Rb2AuCl (R-3m), (10-10) surface, 5.4 Å film; HSE06; electron affinity 1.63 eV
MgAgCl3 (R-3), (11-20) surface, 13.0 Å film; r2SCAN; electron affinity 3.81 eV
cadmium iodide, nanosheet; r2SCAN; electron affinity 3.75 eV
Mo2SSeTe2, nanosheet; r²SCAN+D3(BJ) (remark: doubtful); electron affinity 3.95 eV
(100)-oriented α-thorium tetrachloride surface, film 6.4 angstroms in thickness; HISS (remark: doubtful: the cells may differ in a second way, such as a distortion that only some of them made, so their differences needn't come from the stated change); electron affinity 3.14 eV
(111)-oriented antifluorite dimagnesium carbide surface, film 15.7 angstroms in thickness; LDA; electron affinity 1.73 eV
(100)-oriented InGa4As2Sb3 surface (I-4m2, tetragonal), film 4.3 angstroms in thickness; r2SCAN; electron affinity 4.04 eV
NaICl2 (P63/mmc), (10-10) surface, 15.2 Å film; r2SCAN; electron affinity 4.73 eV
SrAl2Te4, (100) film, about 12 Å thick (on the ordered crystal's own axes); TASK; electron affinity 2.72 eV
Pb4SnS2Se3 (R-3m), (11-20) surface, 8.5 Å film; r2SCAN; electron affinity 3.34 eV
(11-20)-oriented AlBiS2 surface (R-3m, rhombohedral), film 10.5 angstroms in thickness; HISS; electron affinity 4.65 eV
(111)-oriented magnesium silicide surface (Fm-3m, cubic), film 11.0 angstroms in thickness; r²SCAN+rVV10; electron affinity 2.64 eV
(110)-oriented InGaAsSb surface (P2221, orthorhombic), film 8.6 angstroms in thickness; r2SCAN; electron affinity 3.76 eV
(100)-oriented magnesium selenate surface (I-4, tetragonal), film 5.4 angstroms in thickness; vdW-DF3-opt1; electron affinity 4.61 eV
Sc2Te3 (R-3c), (0001) surface, 9.9 Å film; LDA; electron affinity 4.92 eV
Zr2Sn2S7Se (Pm), sheet, 2 layers; HSE06+D3 (remark: doubtful); electron affinity 6.03 eV
(11-20)-oriented RbLiRhF6 surface (P312, trigonal), film 5.3 angstroms in thickness; r2SCAN; electron affinity 6.80 eV
Mg2MnI6, neutral Mg vacancy in a sheet, 36-atom cell; HISS; electron affinity 6.67 eV
(110)-oriented WTiO4 surface (Pmc21, orthorhombic), film 7.2 angstroms in thickness; HSE12s+SOC (remark: doubtful: this k-mesh is coarse for a metal); electron affinity 3.93 eV
(11-20)-oriented Hg2Zn3SeTe4 surface (R3m, rhombohedral), film 8.7 angstroms in thickness; r2SCAN; electron affinity 4.00 eV
(110)-oriented Ag2GeSbS4 surface (Pmn21, orthorhombic), film 10.3 angstroms in thickness; optPBE-vdW; electron affinity 3.69 eV
(010)-oriented Cd3S2Se surface (Fdd2, orthorhombic), film 18.8 angstroms in thickness; HSE06; electron affinity 4.33 eV
SrPbSe2 (P4/mmm), (110) surface, 9.2 Å film; LDA; electron affinity 3.67 eV
(100)-oriented zinc metatitanate surface (P-1, triclinic), film 9.9 angstroms in thickness; r2SCAN; electron affinity 3.18 eV